Computed values

DFT-LDA predicts that nitrogen at the carbon position (NC) in MgTi2C (#160) (substituted fraction x = 1/7) has a density of states within about 0.4 eV of the Fermi level of 0.724 states/eV per atom.

r2SCAN+D3(BJ) gives Li4H16As3PC4O12 (#1) (remark: doubtful: the cell isn't fully relaxed) a mean electron mass of 0.58 m_e.

WC gives silver at the silicon position (AgSi) in ε-FeSi-type nickel monosilicide (substituted fraction x = 1/16) a density of states within about 0.4 eV of the Fermi level of 0.330 states/eV per atom.

DFT-LDA gives iron at the cobalt position (FeCo) (site 6 of 7) in Ru2Co7Cu7 (#156) (14.3% Fe substitution) a density of states within about 0.4 eV of the Fermi level of 0.912 states/eV per atom, a spin polarisation near the Fermi level of -35.95 %, a net spin moment of the cell of 11.25 μB and a largest spin moment on one atom of 2.304 μB.

DFT (PBEsol) gives the (100) facet of TiSiO4 (titanium orthosilicate) (#113) (film 6.6 angstroms in thickness) an ionization energy of 7.72 eV.

r2SCAN meta-GGA gives the (100) facet of Ti2TaNi2Al5 (#127) (film 4.3 angstroms in thickness) a density of states within about 0.2 eV of the Fermi level of 0.784 states/eV per atom.

r2SCAN meta-GGA predicts that tantalum at the yttrium position (TaY) in 2H-YCuO2 (12.5% Ta substitution) (remark: doubtful) has a net spin moment of the cell of 0.188 μB and a largest spin moment on one atom of 0.376 μB.

r2SCAN meta-GGA predicts that the (100) facet of Hf4NiGe (#97) (film 6.5 angstroms in thickness) has a mean distance to the nearest neighbour of 2.642 Å, a distance between the film's outermost nuclei of 4.775 Å and a shortest distance between two atoms of 2.568 Å.

MACE-MPA-0 (machine-learned potential) predicts that LaScNi2Sn2 (#164) has a bulk modulus of 84 GPa.

r2SCAN+SOC predicts that ruthenium at the tantalum position (RuTa) in Ta2Si (ditantalum silicide) (#140) (substituted fraction x = 1/16) has a density of states within about 0.4 eV of the Fermi level of 0.519 states/eV per atom.

SOGGA gives the (001) facet of ZrTiC (#12) (film 10.8 angstroms in thickness) a work function of 3.22 eV.

PET-MAD-S 1.6 (machine-learned potential) gives Cs2Ca2H2Cl3F (#69) a shear modulus (Hill average) of 18.83 GPa, a Young's modulus (Hill average) of 46.61 GPa, a highest zone-centre vibration of the computed cell of 1039 cm⁻¹, a Poisson's ratio (Hill average) of 0.237, a longitudinal speed of sound in a polycrystal of 4.216 km/s and a transverse speed of sound in a polycrystal of 2.474 km/s.

rVV10 predicts that a neutral zirconium vacancy defect (VZr) in ZrSn2Se6 (#164) (36-atom simulation cell, with respect to the elemental phases) has a defect formation energy of 6.02 eV.

MACE-MPA-0 (machine-learned potential) gives Sc2CrC2 (C2/m) a bulk modulus of 121 GPa.

MACE-MPA-0 (machine-learned potential) predicts that a neutral gallium-on-phosphorus antisite defect (GaP) (next to 4 Ga) in InGa2P3 (#31) (24-atom simulation cell, with respect to the elemental phases) has a defect formation energy of 1.35 eV.

DFT (PBEsol) predicts that a neutral indium vacancy defect (VIn) (site 1 of 4) in In4GaAlP6 (#156) (48-atom simulation cell, with respect to the elemental phases) (remark: doubtful) has a defect formation energy of 3.77 eV.